DFT results

Ti(CH3) adsorbate on Al-terminated γ-TiAl (110)
functional: rev-vdW-DF2
shortest bond from adsorbate Ti to surface Ti: 2.47 Å
closest Ti(ads)–Al(surf) contact: 2.65 Å
closest C(ads)–Al(surf) contact: 2.20 Å
Ti–C bond distance in the adsorbate: 2.17 Å
longest carbon-hydrogen bond length in the adsorbate: 1.12 Å

anatase TiO2:In,H (2 In replacing Ti, 2 interstitial H, 8-formula-unit cell), lowest arrangement found, stress-free, space group P1
functional: r2SCAN+rVV10
remark: not checked against measurements
shortest lattice parameter: 3.781 Å
length of the second-longest cell vector: 3.799 Å
length of the longest unit-cell vector: 10.196 Å
V/f.u.: 36.61 Å³
greatest distance of any atom from its ideal site: 0.98 Å

gas-phase reaction BHI2 → BI2 + H
functional: a collision-limit estimate on r2SCAN-D4//PBE0-D3(BJ) with Lindemann falloff
remark: not checked against measurements
log10 of the upper limit to the rate constant in s⁻¹ at 300 °C in 100 Pa of N2: -23.6

indium(III) phosphide, Ga_P, net spin 2 μB at charge +2 and 3 μB at charge +1
functional: HSE06 + one-dimensional multiphonon theory
remark: one charge is never the lowest (negative U); the same atoms are lower as another defect; the spin is unsure; such values missed their lab check badly, and real capture can be far faster
direct non-radiative multiphonon capture cross-section for holes at 300 K, defect initially in charge state +1: 2.9e-16 cm²
direct non-radiative multiphonon capture cross-section for holes at 150 K, defect initially in charge state +1: 1.4e-17 cm²
direct non-radiative multiphonon capture cross-section for holes at 450 K, defect initially in charge state +1: 8.1e-16 cm²
Cp (300 K, direct multiphonon capture, defect charge q = +1 before capture): 4.2e-09 cm³/s
Ea(σp) near 300 K, q = +1 before capture: 0.08 eV

gaseous AlH(SH), name: hydrido(sulfanyl)aluminium
functional: ωB97M-V//ωB97X-D3(BJ)
Al-centred 3p character of the orbital holding the additional electron in the structurally relaxed anion: 40 %
Al-centred 3s character of the orbital holding the additional electron in the structurally relaxed anion: 36 %
H-centred 1s character of the orbital holding the additional electron in the structurally relaxed anion: 10 %
S-centred 3p character of the orbital holding the additional electron in the structurally relaxed anion: 9 %
proportion of the additional electron's orbital in the relaxed negative ion not described by the free atoms' occupied shells: 5 %
r_rms (added-electron orbital, anion at its optimized geometry): 2.1 Å

gas-phase dissociation Y(SMe)3⁻ → Y(SMe)2 + SMe⁻
functional: ωB97M-V//ωB97X-D3(BJ)
remark: not checked against measurements
fragmentation energy at 0 K: 2.98 eV

hydroxylated m-HfO2(001) slab with 7.6 bridge-bonded OH per nm² of surface, C atom (in C5H7O2; bonded to 3 H and C; one of 2 alike) of reacted acetylacetone (enol) (split into C5H7O2 (on Hf) and H (on O)), coverage 0.95 per nm²
functional: HSE06 ΔSCF on r2SCAN+rVV10 geometries
remark: its lab check passed, but had no case like this; other products may be lower
EB(C 1s) (adsorbate-free surface E_vac = 0, calibrated to one experimental line): 289.93 eV

bis(1-dimethylamino-2-propoxo)copper adsorbed on bare Cu(111), coverage 0.67 per nm², intact
functional: rev-vdW-DF2
remark: partly dissociated, with a bond stretched by over 18%
shortest adsorbate Cu–surface Cu bond length: 2.50 Å

Mn at the Σ3 (111)[1-10] symmetric tilt grain boundary (coherent twin) in fcc Rh, substituting for Rh, 1.33 solute atoms per nm²
functional: LDA + Landauer transport
remark: the same calculation in r2SCAN missed its lab check on pure metals' clean boundaries; what a magnetic solute adds depends strongly on the functional; may not be converged
excess specific resistance relative to the clean boundary: 0.037 fΩ m²
RA product: 0.114 fΩ m²
mean reflection coefficient for electrons: 20.1 %
ballistic Landauer conductance per unit area: 1.759 ×10¹⁵ S/m²

the aqueous conversion of [Cu(C2H4N4)(H2O)2]⁺ (T-shaped, singlet, ligand bound by 1 ring N, protonated at ring N) to [Cu(C2H4N4)(H2O)]⁺ (linear, singlet, ligand bound by 1 ring N, protonated at ring N), balanced by liquid water; ligand, in any protonation state: 3-amino-1,2,4-triazole
functional: PBE0-D3(BJ)/SMD//B3LYP-D4 with no outer waters
remark: not checked against measurements
ΔG° at 25 °C: -4.4 kJ/mol

monoclinic P21/c HfO2 co-doped with Al (12.5%) and Nb (12.5%) on the cation sublattice, stress-free, one quasi-random Hf24Al4Nb4O64 cell
functional: r2SCAN+rVV10
remark: not checked against measurements
arithmetic mean of the Voigt and Reuss bulk moduli: 211 GPa
arithmetic mean of the Voigt and Reuss shear moduli: 94 GPa

fluorinated monoclinic ZrO2(-111), with 18.0 F per nm², band of the Zr-F stretch of F bonded to Zr (6 modes per cell), 1.3 nm² cell
functional: r2SCAN+rVV10
remark: such values missed their lab check in r2SCAN+rVV10
harmonic freq. (intensity-weighted avg.): 654 cm^-1

amorphous SiO2 with 4.1 OH/nm², reaction O-H* + Mo(NtBu)2(NMe2)2 → O-Mo(NtBu)2(NMe2)* + HNMe2 (Mo(NtBu)2(NMe2)2 = bis(tert-butylimido)bis(dimethylamido)molybdenum) at a full inhibitor layer of butylphosphonic acid (bound by BuPO3H2 + OH* → PC4H10O3* + H2O; 3.4 per nm²), 1.45 nm² cell
functional: rev-vdW-DF2//r2SCAN+rVV10
remark: not checked against measurements; from a constrained structure, not a true saddle; one patch of a glass that a learned potential made; the slab has a lower form
TS energy relative to separated reactants: 4.37 eV
transition-state energy relative to the adsorbed state: 5.25 eV

gas-phase DEA channel Cu(O2CH) + e⁻ → Cu⁻ + O2CH
functional: r2SCAN-D4//ωB97X-D3(BJ)
remark: not checked against measurements
thermodynamic energy threshold E_thr at 0 K: 2.08 eV

wz-GaN:Mg,Hf with 4.17% Mg and 4.17% Hf as percentages of all cation sites, stress-free, one quasi-random Ga44Mg2Hf2N48 cell
functional: LDA
remark: not checked against measurements
unit-cell dimension a: 3.176 Å
lattice constant c: 5.153 Å

Ta4N5 [I4/m], Si_Ta
functional: PBEsol on r2SCAN geometries
remark: not checked against measurements
solution energy of Si relative to bulk Si and bulk Ta: 2.61 eV

aqueous [Zn(C2H7O7P2)(H2O)4]⁺ ion, octahedral, singlet, ligand bound by 2 phosphoryl O, protonated at alcohol O and phosphoryl O ×3; ligand, in any protonation state: 1-hydroxyethane-1,1-diphosphonate
functional: B3LYP-D4/C-PCM with no outer waters
highest harmonic vibrational frequency: 3823 cm^-1

amorphous In-Ga-Zn oxide (In:Ga:Zn = 3:2:1), O atom (neighbours Ga at 1.83 Å (which has 4 O), In at 2.10 Å (6 O), In at 2.20 Å (6 O)), defect-free, quenched sample 2
functional: LAK ΔSCF on r2SCAN geometries
remark: not checked against measurements; a learned potential made the glass
ΔEB(O 1s) with respect to the pristine-film O average: -0.29 eV

Si(111), each top Si atom capped by one H, after adsorption of 3.5 H nm⁻², 1.15 nm² cell
functional: r2SCAN+rVV10
remark: a rebuilt layer, which a real surface needn't reach; this method missed its lab check on level shifts
vacuum-level shift ΔE_vac from the unmodified surface, with the slab-interior potential as reference: 0.13 eV

3C-silicon carbide [F-43m], Ru_C, neutral
functional: PBEsol (partly with r2SCAN force constants) + T-matrix and Boltzmann transport
remark: the same calculation in r2SCAN missed its lab check; may not be converged in the phonon mesh; rough, as it's largely extrapolated to long waves; from a small supercell, whose images affect the defect strongly
κ_lat(300 K) at a defect concentration of 1×10²¹ cm⁻³: 54.3 W/mK

gas-phase ion-pair formation e⁻ + InCl2(NEt2) → InCl2⁻ + NEt2⁺ (rearranged) + e⁻
functional: r2SCAN-D4//ωB97X-D3(BJ)
remark: not checked against measurements
thermodynamic energy threshold E_thr at 0 K: 4.16 eV

amorphous Ta2O5 with 4.7 OH per nm², reaction O-[C3H9Si]* + MoCl5 → O-MoCl4* + [C3H9Si]Cl at a full inhibitor layer of (dimethylamino)trimethylsilane (bound by SiMe3(NMe2) + H* → SiC3H9* + C2H7N; 3.9 per nm²), 1.27 nm² cell
functional: HSE06-D3(BJ)//r2SCAN+rVV10
remark: not checked against measurements; a higher saddle may lie on the way; an unconfirmed saddle; one patch of a glass that a learned potential made; other bonds change too; the slab has a lower form
TS energy relative to separated reactants: 2.05 eV
transition-state energy relative to the adsorbed state: 2.70 eV

alpha-Al2O3 [R-3c], Os on Al's site, net spin 1 μB at charge -4 and 2 μB at charge -5, in a metastable form at charge -4
functional: r²SCAN
remark: one charge is never the lowest (negative U); the same atoms are lower as another defect; an unsure charge correction; such barriers missed their lab check, and real ones can be far lower
classical electron capture barrier at charge -4 from the configuration coordinate diagram: 0.04 eV
Marcus barrier for electron capture in charge state -4: 0.03 eV
Eb (Marcus), hole capture, q = -5: 2.16 eV

bare Mo(110), Mo(CO)6 adsorbed on a full inhibitor layer of hexanethiol (bound by HexSH → C6H13* + S* + ½ H2; 2.6 per nm²), 1.54 nm² cell
functional: transition-state theory on optB88-vdW//r2SCAN+rVV10
remark: not checked against measurements; with estimated vibrations
molecular desorption activation energy from the local Arrhenius slope at 250 °C: 0.71 eV
log10 of the molecular desorption rate constant in s⁻¹ at 150 °C: 7.9
log10 of the molecular desorption rate constant in s⁻¹ at 250 °C: 9.5
log10 of the molecular desorption rate constant in s⁻¹ at 350 °C: 10.6